Calculated properties

am-InGaZnO$_4$ with a surface OH concentration of 6.9 per nm², Cl atom (in Cl3Ti; bonded to Ti, and to Ga of the surface) of the adsorbed product of the step O-H* + TiCl4 → O-TiCl3* + HCl, coverage 0.86 per nm² by HSE06 ΔSCF on r2SCAN+rVV10 geometries (remark: its lab check passed, but had no case like this; one small patch, and a learned potential made the glass; the surface is metastable, as it has a lower form; the product may have lower forms) → chlorine 2p3/2 ionisation energy referred to the adsorbate-free surface's vacuum level after calibration against a single measured line 204.22 eV
amorphous SiO$_2$ film surface with an areal OH density of 4.1/nm², reaction O-[C4H12NSi]* + Ti(NMe2)4 → O-Ti(NMe2)3* + [C4H12NSi]NMe2 (Ti(NMe2)4 = tetrakis(dimethylamido)titanium) at a full inhibitor layer of bis(dimethylamino)dimethylsilane (bound by SiMe2(NMe2)2 + H* → SiC4H12N* + C2H7N; 2.1 per nm²), 1.45 nm² cell by r2SCAN+rVV10 (remark: not checked against measurements; one patch of a glass that a learned potential made; the slab has a lower form) → energy of the adsorbed products relative to the separated reactants 0.53 eV, ΔE$_{rxn}$ (separated reactants → separated products) -0.20 eV